Within LAK, a 2D slab of SnPbSe2 (remark: doubtful: it relaxed to a cell whose proportions differ from the given one's by over 8%) is found to have a theoretical Eg of 1.7 eV.
PrCuAl3 (I4mm, No. 107) (+2.25% shear strain between [110] and [001]) was studied in GGA-PBEsol, where its DOS near EF (about ±0.2 eV) equals 1.761 states/eV per atom, its spin polarisation near the Fermi level equals 82.24 %, its maximum atom-resolved spin moment equals 1.931 μB, its strain energy per atom equals -0.170 meV per atom and its shear stress component equals 1.421 GPa.
RuNi2Pb (Fm-3m) was studied in GGA-PBEsol, where its crystal density equals 12.66 g/cm³, its average nearest-neighbor distance equals 2.627 Å, its length of lattice vector a equals 6.066 Å and its mean bond length between the Pb site and its 8 nearest neighbours equals 2.627 Å.
Ag2CuBi (Fm-3m, No. 225) (at 8 GPa) was studied in GGA-PBEsol, where its length of lattice vector a equals 6.539 Å, its crystal density equals 11.60 g/cm³, its average nearest-neighbor distance equals 2.831 Å and its mean bond length between the Ag site and its 8 nearest neighbours equals 2.831 Å.
Li5AsO (F-43m, No. 216) was studied in GGA-PBE, where its directionally averaged hole effective mass (harmonic mean) equals 0.186 m₀.
Within rigid-ion Morse (force field), Ba2ZrTiO6 (P4mm, No. 99) (started as Cm) (remark: doubtful) is found to have an atomic volume of 14 Å³/atom.
Within GGA-PBEsol, a 2D slab of ScTeCl (+1% biaxial strain in its plane) is found to have a theoretical Eg of 0.9 eV.
A 2D slab of ZrSSe (on the lattice of PtSSe) was studied in HSE06, where its theoretical minimum direct band gap equals 2.007 eV.
Cr3Pb (Pm-3n, No. 223) was studied in WC (remark: doubtful), where its DOS near EF (about ±0.2 eV) equals 1.059 states/eV per atom.
HfZn (Pm-3m, No. 221) was studied in PET-OMat-S (machine-learned potential), where its atomic volume equals 18 Å³/atom.
Within GGA-PBEsol, Ba4Y2ScInSe10 (Cm) is found to have a formation energy per atom of -1.8 eV atom⁻¹.
Co2OS (R-3m, No. 166) (spins ferromagnetic) was studied in GGA-PBEsol, where its atomic volume equals 10 Å³/atom.
Within LDA, V2O5 (Pmmn) (+1% uniaxial strain along [100]) is found to have a directionally averaged hole effective mass (harmonic mean) of 1.768 m₀, a strain energy per atom of 0.798 meV per atom and a uniaxial stress (tension positive) of 2.194 GPa.
Within GGA-PBE, HfPd (Pm-3m, No. 221) (remark: doubtful: the cell isn't fully relaxed) is found to have an incompressibility of 152 GPa.
Ga3Al3As2Sb4 (Cm) (-2.4% biaxial strain in the (100) plane) was studied in r²SCAN, where its effective mass of electrons equals 0.14 m₀.
MoReS4 (P-6m2, No. 187) (at 1 GPa) was studied in PBE+D3(BJ), where its volume change equals -1.925 %.